orthorhombic Hg3BeS2Se2 in Fmm2, #42 (+1% equibiaxial strain in (001)) was studied in GGA-PBEsol (remark: without LO-TO splitting), where its highest zone-center phonon equals 520 cm-1.